elemental silicon-I, Cr interstitial paired with substitutional Zn, charge state +1, total spin 3/2, approximate point group C3v / HSE (remark: may be spin-contaminated) / net spin on all the Cr atoms 3.61 electrons / net spin on all the Si atoms -0.47 electrons / net spin on all the Zn atoms -0.14 electrons
anatase titania (#141), substitutional Cr on the Ti site, charge state +2, S = 1, approximately Cs symmetry / r2SCAN on HSE06 geometries (remark: a lower, rearranged state exists; the ground state is unsure) / net spin on all the Cr atoms 1.04 electrons / net spin on all the O atoms 0.97 electrons / net spin on all the Ti atoms -0.01 electrons
wurtzite zinc(II) oxide, substitutional Cr on the Zn site, charge state +1, total spin 3/2, point group approx. Cs / DD-PBE0 on HSE06 geometries / net spin on all the Cr atoms 2.77 electrons / net spin on all the O atoms 0.18 electrons / net spin on all the Zn atoms 0.04 electrons